Computed values

| Formula | System | Functional | Remark | Enthalpy relative to the separated reactants at 298 K [kJ/mol] |
|---|---|---|---|---|
| post-reaction complex for the gas-phase ligand metathesis HfH3Cl + SiH4 → HfH4 + SiH3Cl | 2S+1 = 1 | r2SCAN-D4//ωB97X-D3(BJ) | not checked against measurements | 87.6 |
| intermediate on the gas-phase ligand-exchange pathway MoF5 + Al(N(CH3)2)3 -> Mo(N(CH3)2)F4 + Al(N(CH3)2)2F | doublet, both the original and the newly formed bonds present | PW6B95-D3(BJ)//ωB97X-D3(BJ) | not checked against measurements | -211.1 |
| InCl3·CH3C(O)OH adduct preceding gas-phase protolysis to In(CH3C(O)O)Cl2 and HCl | 2S+1 = 1 | ωB97M-V//ωB97X-D3(BJ) | not checked against measurements | -108.9 |
| reactant complex of the gas-phase ligand exchange TaH3Cp2 + Zn(C2H5)2 → TaH2(C2H5)Cp2 + ZnH(C2H5) | 2S+1 = 1 | PW6B95-D3(BJ)//ωB97X-D3(BJ) | not checked against measurements | -51.4 |
| intermediate of the gas-phase ligand exchange Mo(CH2CHCH2)Cp(CO)2 + Al(CH3)2Cl → MoCpCl(CO)2 + Al(CH2CHCH2)(CH3)2 | total spin 0, having both the existing and the new bonds | PBE0-D3(BJ)//ωB97X-D3(BJ) | not checked against measurements | 11.3 |
| product complex of the gas-phase abstraction Ru(acac)3 + OH → Ru(CH3C(O)CHC(CH2)O)(acac)2 + H2O | triplet; acac: acetylacetonate | r2SCAN-D4//ωB97X-D3(BJ) | not checked against measurements | -152.6 |
| product complex of the gas-phase silylation ScCp2Cl + SiH4 → Sc(SiH3)CpCl + CpH | 2S+1 = 1 | ωB97M-V//ωB97X-D3(BJ) | not checked against measurements | 122.6 |
| the reactant complex of the gas-phase ligand exchange Pt(CH2CHCH2)2 + Si2H6 → PtH(CH2CHCH2) + CH2CHCH2SiH2SiH3 | singlet | r2SCAN-D4//ωB97X-D3(BJ) | not checked against measurements | -43.9 |
| entrance-channel complex of the gas-phase SnH2(CH3)2 + BH3 → SnH3(CH3) + BH2CH3 exchange reaction | 2S+1 = 1 | PBE0-D3(BJ)//ωB97X-D3(BJ) | not checked against measurements | -85.2 |
| the reactant complex of the gas-phase reaction HfCp2Cl2 + cyclo[OSiH2OSiH2OSiH2] → Hf(OSiH2OSiH2OSiH2(cyclo[CHCHCHCHCH]))CpCl2 | singlet; second reactant: a molecular model of a siloxane ring of three Si; surface modeled: silica | PW6B95-D3(BJ)//ωB97X-D3(BJ) | not checked against measurements | -33.8 |
| pre-reactive complex for the protonolysis reaction W(OH)Cl4 + H2O → W(OH)2Cl3 + HCl in the gas phase | spin doublet | PW6B95-D3(BJ)//ωB97X-D3(BJ) | not checked against measurements; strong spin-orbit coupling is left out | -62.2 |
| reactant complex of the gas-phase ligand exchange Cu(acac)2 + SiH2I2 → Cu(acac)I + SiH2IOC(CH3)(CHC(CH3)(O)) | doublet; acac: acetylacetonate | ωB97M-V//ωB97X-D3(BJ) | not checked against measurements | -29.0 |
| reactant complex of the gas-phase insertion MoH2(EtCp)2 + SiF2 → MoH(SiHF2)(EtCp)2 | 2S+1 = 1 | ωB97M-V//ωB97X-D3(BJ) | not checked against measurements | -50.5 |
| the reactant complex of the gas-phase oxidative addition Ru(CH2CHCHCH2)(CO)2 + H2O → RuH(CH2CHCHCH2)(OH)(CO)2 | singlet | PW6B95-D3(BJ)//ωB97X-D3(BJ) | not checked against measurements | -47.0 |
| entrance-channel complex of the gas-phase TaH3(CH3O)2 + BH3 → TaH4(CH3O) + BH2OCH3 exchange reaction | 2S+1 = 1 | PW6B95-D3(BJ)//ωB97X-D3(BJ) | not checked against measurements | -179.6 |
| reactant complex of the gas-phase abstraction Ir(Me-amd)(CO)2 + O → Ir(CH3NC(CH3)NCH2)(CO)2 + OH | triplet; Me-amd: N,N'-dimethylacetamidinate | PW6B95-D3(BJ)//ωB97X-D3(BJ) | not checked against measurements | -108.9 |
| the reactant complex of the gas-phase abstraction Hf(N(CH3)2)3Cp + H → Hf(CH3NCH2)(N(CH3)2)2Cp + H2 | doublet | PW6B95-D3(BJ)//ωB97X-D3(BJ) | not checked against measurements | -42.6 |